According to DD-PBE0 on HSE06 geometries, a pair made of B incorporated on the C sublattice and a C monovacancy in 3C-carborundum (3C polytype, charge 0, spin 1/2, about Cs symmetry, nucleus: Si with 3 C at 1.86 to 1.91 Å, 3.19 Å from the atom with the most spin, mean of 2 alike) (remark: the isotropic part lacks core polarization) has a ²⁹Si isotropic hf coupling (Axx + Ayy + Azz)/3 of -111 MHz and an axial spin-dipolar term b of the ²⁹Si A-tensor (A∥ = a_iso + 2b) of -15.8 MHz.